{"compound": "hexagonal LaV6Sn6", "space_group": "P6/mmm, #191", "method": "r2SCAN meta-GGA", "elastic constant C33 [GPa]": 270.4, "elastic constant C44 [GPa]": 79.90, "Poisson's ratio (Hill average)": 0.224, "longitudinal speed of sound in a polycrystal [km/s]": 5.524, "transverse speed of sound in a polycrystal [km/s]": 3.295, "elastic Debye temperature [K]": 407.4}
{"compound": "monoclinic Sr2CaZn9", "space_group": "C2/m, #12", "method": "GGA-PBEsol", "remark": "doubtful: it relaxed to a cell whose proportions differ from the given one's by over 8%", "elastic constant C33 [GPa]": 107.2, "elastic constant C44 [GPa]": 23.41, "Poisson's ratio (Hill average)": 0.312, "longitudinal speed of sound in a polycrystal [km/s]": 3.832, "transverse speed of sound in a polycrystal [km/s]": 2.005, "elastic Debye temperature [K]": 249.6}
{"compound": "tetragonal Y2ScGe2", "space_group": "P4/mbm, #127", "method": "GGA-PBEsol", "elastic constant C33 [GPa]": 144.0, "elastic constant C44 [GPa]": 77.32, "Poisson's ratio (Hill average)": 0.223, "longitudinal speed of sound in a polycrystal [km/s]": 5.401, "transverse speed of sound in a polycrystal [km/s]": 3.224, "elastic Debye temperature [K]": 378.1}
{"compound": "tetragonal La4YSe5", "space_group": "I4/mmm, #139", "method": "GGA-PBEsol", "elastic constant C33 [GPa]": 198.6, "elastic constant C44 [GPa]": 16.41, "Poisson's ratio (Hill average)": 0.304, "longitudinal speed of sound in a polycrystal [km/s]": 4.397, "transverse speed of sound in a polycrystal [km/s]": 2.331, "elastic Debye temperature [K]": 260.3}